Compound  System  Theory  Remark  Initial-state O 1s binding-energy shift from the perfect crystal (one atom 1.2 Å from the defect's centre) [eV]  Initial-state O 1s binding-energy shift from the perfect crystal (one atom 1.4 Å from the defect's centre) [eV]  Initial-state O 1s binding-energy shift from the perfect crystal (one atom 2.4 Å from the defect's centre) [eV]  Initial-state O 1s binding-energy shift from the perfect crystal (one atom 2.6 Å from the defect's centre) [eV]  Initial-state O 1s binding-energy shift from the perfect crystal (mean over 2 atoms 2.8 Å from the defect's centre) [eV]  Initial-state O 1s binding-energy shift from the perfect crystal (one atom 3.2 Å from the defect's centre) [eV]
cubic scandia  Al-for-Sc substitution neighboring a Zr-for-Sc substitution, -1 charge state, at the Sc site coordinated by 6 O (2.12 Å) and the one coordinated by 6 O (2.08–2.16 Å)  r²SCAN  such values missed their lab check  -0.20  -0.20  -0.32  -0.32  0.11  -0.24